PET-OMat-S (machine-learned potential) predicts that Hf1 N4 Nb1 Ti1 V1 (space group P2/m) has a lowest Γ-point phonon frequency excluding acoustic modes (imaginary reported as negative) of -165.6 cm⁻¹.